Simulation summary

ScRbTe₂ (No. 166); r2SCAN; crystallographic density Dx: 4.66 g/cc; cohesive energy Ec: 3.80 eV per atom
MnLiH₂ (No. 123); r2SCAN; crystallographic density Dx: 3.43 g/cc; E_hull (compound itself excluded from the hull): 132 meV per atom; cohesive energy Ec: 2.50 eV per atom; N(EF): 0.26 per eV per atom
U₂MoO₁₁P (No. 119); r2SCAN; crystallographic density Dx: 4.23 g/cc; cohesive energy Ec: 6.13 eV per atom; N(EF): 0.72 per eV per atom
Pd₂KBr₅ (No. 43); r²SCAN+rVV10; crystallographic density Dx: 4.61 g/cc; cohesive energy Ec: 2.91 eV per atom
IrSc₂Y (No. 62); r2SCAN; crystallographic density Dx: 6.63 g/cc; E_hull (compound itself excluded from the hull): 48 meV per atom; cohesive energy Ec: 5.45 eV per atom; N(EF): 0.94 per eV per atom
MnCaS₂ (No. 166); r2SCAN; crystallographic density Dx: 3.27 g/cc; E_hull (compound itself excluded from the hull): 67 meV per atom; cohesive energy Ec: 4.53 eV per atom
MgMnO2(OH)2 (Fdd2); PBE+U; crystallographic density Dx: 3.73 g/cc
Ga₂PtBr₈ (No. 12); r²SCAN+rVV10; crystallographic density Dx: 4.72 g/cc; E_hull (compound itself excluded from the hull): 14 meV per atom; cohesive energy Ec: 2.91 eV per atom
lithium iron(III) oxide (No. 62); r²SCAN+U; crystallographic density Dx: 4.39 g/cc; E_hull (compound itself excluded from the hull): 70 meV per atom [experimental value: LiFeO2 (cubic, Fm-3m): density 4.368 g/cm³ (single crystal)]
thallium(I) bromide (No. 187); PBE; crystallographic density Dx: 4.44 g/cc; E_hull (compound itself excluded from the hull): 67 meV per atom; cohesive energy Ec: 2.51 eV per atom [experimental value: TlBr (Pm-3m): density 7.5 g/cm³ (298 K), cohesive energy 2.4 eV per atom]
Ba2BiI (R-3m); r2SCAN; crystallographic density Dx: 5.34 g/cc; cohesive energy Ec: 3.50 eV per atom
CrBaO₂ (No. 123); r²SCAN+U; crystallographic density Dx: 5.90 g/cc